Calculated properties

Compound, Case, Functional, Remark, Result
gas-phase ligand exchange between TiBr₄ and Zn(C₂H₅)₂ to form Ti(C₂H₅)Br₃ and Zn(C₂H₅)Br, -, PBE0-D3(BJ)//ωB97X-D3(BJ), "not checked against measurements; part of the path wasn't followed, so the barrier may be higher", activation enthalpy ΔH‡ at 298 K relative to separated reactants (singlet pathway) -5.7 kJ/mol
gas-phase reaction WF6 + Si(OCH3)(OSiH3)3 → W(CH3O)F5 + SiF(OSiH3)3, second reactant: a molecular model of a methoxy group; surface modeled: silica, PBE0-D3(BJ)//ωB97X-D3(BJ), "not checked against measurements; part of the path wasn't followed, so the barrier may be higher", activation enthalpy ΔH‡ at 298 K relative to separated reactants (singlet pathway) 54.2 kJ/mol
gas-phase silylation Pt(CH3)2(cod) + Si2H6 → Pt(SiH3)(CH3)(cod) + SiH3CH3, "cod: 1,5-cyclooctadiene", ωB97M-V//ωB97X-D3(BJ), not checked against measurements, enthalpy of the singlet transition state for step 2 of 2 relative to the separated reactants at 298 K 7.2 kJ/mol
reaction in which gaseous Ir(acac)(CO)₂ and SiCl₄ swap ligands to produce gaseous IrCl(CO)₂ and SiCl₃OC(CH₃)(CHC(CH₃)(O)), acac: acetylacetonate, ωB97M-V//ωB97X-D3(BJ), not checked against measurements, enthalpy of the singlet transition state for step 2 of 2 relative to the separated reactants at 298 K 44.1 kJ/mol
gas-phase ligand exchange between BCl₃ and AlI₃ to form BCl₂I and AlClI₂, -, r2SCAN-D4//ωB97X-D3(BJ), not checked against measurements, enthalpy of the singlet transition state for step 2 of 2 relative to the separated reactants at 298 K -4.1 kJ/mol
gas-phase ligand exchange between HfCl₄ and Zn(C₂H₅)₂ to form Hf(C₂H₅)Cl₃ and Zn(C₂H₅)Cl, -, PBE0-D3(BJ)//ωB97X-D3(BJ), "not checked against measurements; the saddle lies below the separated products; part of the path wasn't followed, so the barrier may be higher", activation enthalpy ΔH‡ at 298 K relative to separated reactants (singlet pathway) -24.1 kJ/mol
formation of Mo(NH₂O)(OH)I₂ from MoO₂I₂ and NH₃ via gas-phase addition, -, ωB97M-V//ωB97X-D3(BJ), "not checked against measurements; part of the path wasn't followed, so the barrier may be higher", enthalpy of the transition state at 298 K relative to the separated reactants for step 2 of 2 on the triplet pathway 263.6 kJ/mol
the gas-phase oxidative addition Co(CH2CHCH2)(CO)2 + H2 → CoH2(CH2CHCH2)(CO)2, -, PW6B95-D3(BJ)//ωB97X-D3(BJ), the same calculation in ωB97M-V missed its lab check on activation energies, enthalpy of the singlet transition state for step 1 of 2 relative to the separated reactants at 298 K 3.5 kJ/mol
the gas-phase ligand exchange Ta((CH3)3CN)(N(CH3)2)3 + AlH3 → TaH((CH3)3CN)(N(CH3)2)2 + AlH2(N(CH3)2), -, ωB97M-V//ωB97X-D3(BJ), not checked against measurements, enthalpy of the singlet transition state for step 2 of 2 relative to the separated reactants at 298 K -117.8 kJ/mol
formation of Mo(BCl₂O)ClF₄ from MoOF₄ and BCl₃ via gas-phase addition, -, CCSD(T)//ωB97X-D3(BJ), "not checked against measurements; its basis overbinds saddles with such heavy atoms, so the barrier is probably too low", enthalpy of the singlet transition state for step 1 of 2 relative to the separated reactants at 298 K 67.0 kJ/mol
gas-phase ligand exchange Rh(CH2CHCHCH2)Cp + AlH3 → RhH(CH2CHCHCH2) + AlH2Cp, -, r2SCAN-D4//ωB97X-D3(BJ), not checked against measurements; one step's saddle wasn't found in DFT, enthalpy of the singlet transition state for step 1 of 2 relative to the separated reactants at 298 K 4.4 kJ/mol
the gas-phase oxidative addition RhCp + CH4 → RhH(CH3)Cp, -, ωB97M-V//ωB97X-D3(BJ), this method missed its lab check on activation energies, enthalpy of the singlet transition state for step 2 of 2 relative to the separated reactants at 298 K 13.1 kJ/mol
gas-phase ligand exchange between Nb(CH₃O)₅ and SiH₂Cl₂ to form Nb(CH₃O)₄Cl and SiH₂ClOCH₃, -, PW6B95-D3(BJ)//ωB97X-D3(BJ), not checked against measurements; a lower saddle may exist, enthalpy of the singlet transition state for step 1 of 2 relative to the separated reactants at 298 K -21.5 kJ/mol
gas-phase ligand exchange between WF₆ and BCl₃ to form WClF₅ and BCl₂F, -, r2SCAN-D4//ωB97X-D3(BJ), not checked against measurements, enthalpy of the singlet transition state for step 1 of 2 relative to the separated reactants at 298 K 74.7 kJ/mol
gas-phase oxygen transfer Ru(dmbd)(CO)2 + N2O → RuO(dmbd)(CO)2 + N2, "dmbd: 2,3-dimethylbutadiene", PBE0-D3(BJ)//ωB97X-D3(BJ), "the same calculation in ωB97M-V missed its lab check on activation energies; spin-contaminated; part of the path wasn't followed, so the barrier may be higher", activation enthalpy ΔH‡ at 298 K relative to separated reactants (singlet pathway) 90.6 kJ/mol
gas-phase ligand exchange between Rh(CH₂CHCH₂)₃ and Al(C₂H₅)₃ to form Rh(CH₂CHCH₂)₂(C₂H₅) and Al(CH₂CHCH₂)(C₂H₅)₂, -, r2SCAN-D4//ωB97X-D3(BJ), "not checked against measurements; DFT didn't confirm the whole path; part of the path wasn't followed, so the barrier may be higher", enthalpy of the singlet transition state for step 1 of 2 relative to the separated reactants at 298 K 6.5 kJ/mol
the gas-phase ligand exchange IrF6 + SiH2Cl2 → IrClF5 + SiH2ClF, -, r2SCAN-D4//ωB97X-D3(BJ), not checked against measurements; DFT didn't confirm the whole path; strong spin-orbit coupling is left out, "transition-state enthalpy at 298 K (relative to the separated reactants, quartet path, step 2 of 2) 125.9 kJ/mol"
gas-phase ligand exchange Mo(CH2CHCH2)Cp(CO)2 + Zn(C2H5)2 → Mo(C2H5)Cp(CO)2 + Zn(CH2CHCH2)(C2H5), -, PBE0-D3(BJ)//ωB97X-D3(BJ), not checked against measurements, enthalpy of the singlet transition state for step 1 of 2 relative to the separated reactants at 298 K 119.2 kJ/mol
the gas-phase silylation RuCp2 + SiH4 → Ru(SiH3)Cp + CpH, -, ωB97M-V//ωB97X-D3(BJ), not checked against measurements, enthalpy of the singlet transition state for step 1 of 2 relative to the separated reactants at 298 K 152.7 kJ/mol
gas-phase ligand exchange between Rh(CH₂CHCH₂)₃ and BCl₃ to form Rh(CH₂CHCH₂)₂Cl and BCl₂CH₂CHCH₂, -, ωB97M-V//ωB97X-D3(BJ), not checked against measurements, enthalpy of the singlet transition state for step 1 of 2 relative to the separated reactants at 298 K -16.7 kJ/mol
gas-phase oxidative addition Rh(EtCp) + SiH2Cl2 → Rh(SiH2Cl)(EtCp)Cl, -, r2SCAN-D4//ωB97X-D3(BJ), the same calculation in ωB97M-V missed its lab check on activation energies, enthalpy of the singlet transition state for step 2 of 2 relative to the separated reactants at 298 K -162.3 kJ/mol
the gas-phase ligand exchange Ru(dmpd)2 + AlH3 → RuH(dmpd) + AlH2(dmpd), "dmpd: 2,4-dimethylpentadienyl", PBE0-D3(BJ)//ωB97X-D3(BJ), not checked against measurements; one step's saddle wasn't found in DFT, enthalpy of the singlet transition state for step 1 of 2 relative to the separated reactants at 298 K 15.8 kJ/mol
the gas-phase oxidative addition RhH(CO)3 + H2 → RhH3(CO)3, -, PW6B95-D3(BJ)//ωB97X-D3(BJ), the same calculation in ωB97M-V missed its lab check on activation energies; a lower saddle may exist, enthalpy of the singlet transition state for step 2 of 2 relative to the separated reactants at 298 K 20.7 kJ/mol
gas-phase ligand exchange Rh(CH2CHCHCH2)Cp + Al(CH3)3 → Rh(CH2CHCHCH2)(CH3) + Al(CH3)2Cp, -, PW6B95-D3(BJ)//ωB97X-D3(BJ), not checked against measurements, enthalpy of the singlet transition state for step 1 of 2 relative to the separated reactants at 298 K 51.3 kJ/mol